Computed values

2H-MoSe2 (P6_3/mmc, no. 194), Ga dopant on a Mo site; DD-RSH-CAM; distance from the Ga atom to its nearest neighbour, Se (charge 0) 2.54 Å; displacement of the Ga atom from the lattice site (charge 0) 0.08 Å; distance from the Ga atom to its nearest neighbour, Se (charge -1) 2.55 Å; displacement of the Ga atom from the lattice site (charge -1) 0.06 Å; distance from the Ga atom to its nearest neighbour, Se (charge -2) 2.52 Å; displacement of the Ga atom from the lattice site (charge -2) 0.09 Å